With DFT-r2SCAN, we obtain for a Pt substitutional on Co (site 2 of 2) in Co₆Hf₂ZrSi₆ (#12) (1 of 12 replaced) a length of lattice vector a of 14.28 angstrom, a b of 5.261 angstrom, a c-axis lattice parameter of 5.495 angstrom, a mean distance between the dopant and its 4 nearest neighbours of 2.346 angstrom and a volumetric strain based on volume per atom of 1.663 %.
Calculations on ZrPtSe₂Te₂ (#8) with r²SCAN+D3(BJ) yield a formation energy per atom of -0.83 eV per atom.
With DFT-r2SCAN, we obtain for the (1 1 0) GaAlNP surface (#26) (film thickness 9.1 Å) a specific surface energy of 0.78 J m-2.
With DFT-PBEsol, we obtain for a Te substitutional on P in MnFe₄B₂P (#69) (1 of 4 replaced) a length of lattice vector a of 7.736 angstrom, a b of 7.725 angstrom, a c-axis lattice parameter of 10.27 angstrom, a mean distance between the dopant and its 10 nearest neighbours of 2.490 angstrom and a volumetric strain based on volume per atom of 3.733 %.
With DFT-HSE06, we obtain for the (1 1 0) Fe₃Pt₂Ni₅ surface (#123) (film thickness 3.7 Å) a theoretical energy gap of 0.00 eV.
With DFT-HSE06, we obtain for the neutral Ga vacancy in Y₂Ir₃Ga (#166) (calculated in a cell of 24 atoms) (remark: doubtful: the average over energy may be far from the value at the Fermi level itself, and can even change the other way) a density of electronic states g(E) within roughly 0.4 eV on either side of the Fermi level of 0.499 states/eV per atom.
Calculations on TlCuZrSe₃ (#63) with DFT-PBEsol yield a formation energy per atom of -0.87 eV per atom.
With DFT-HSE06, we obtain for a nanosheet of In₂ZrI₆ (#148) (N = 3 layers) a theoretical smallest direct gap of 2.003 eV.
Calculations on Hf₆FeIn₂ (#189) with DFT-r2SCAN yield a density of electronic states g(E) within roughly 0.4 eV on either side of the Fermi level of 0.959 states/eV per atom.
Calculations on the (0 0 1) Pt₄In surface (#74) (film thickness 20.8 Å) with DFT-r2SCAN yield a mean nearest-neighbor separation of 2.699 angstrom, a geometric slab thickness excluding atomic radii of 19.26 angstrom and a minimum interatomic distance of 2.635 angstrom.
Calculations on Ruddlesden-Popper Sr₃Fe₂O₆ (#139) with r²SCAN+rVV10 (remark: not the ground state) yield a magnetic moment per atom of 0.85 μB per atom.
Calculations on a Bi substitutional on Te in Cu₃NiTe₄ (#215) (1 of 16 replaced) with r²SCAN+SOC (remark: doubtful: it includes the strain energy of another functional's geometry) yield a ΔE_sub of 0.78 eV.
Calculations on a neutral Sn-on-Ge antisite (site 9 of 13) in Sn2Ge13Si (P3m1) (48-atom cell) with DFT-r2SCAN yield a theoretical energy of the lowest unoccupied state relative to the highest occupied state of 0.000 eV.
Calculations on the (0001) LaLuO₃ surface (#148) (film thickness 10.2 Å) with DFT-HSE06 yield a specific surface energy of 0.96 J m-2.
Calculations on the (10-10) surface of MoNi3 (P63/mmc) (4.3 Å film) with DFT-PBEsol yield a density of electronic states g(E) within roughly 0.2 eV on either side of the Fermi level of 0.783 states/eV per atom.
With HSE06+D3(BJ), we obtain for a Fe substitutional on Si in CdI2-type SiS₂ (1 of 9 replaced) (remark: doubtful: it includes the strain energy of another functional's geometry) a ΔE_sub of 1.36 eV.